Calculated properties

ZnHgTi2O6 in R3 / HSE06 / volume: 11.2 A^3/atom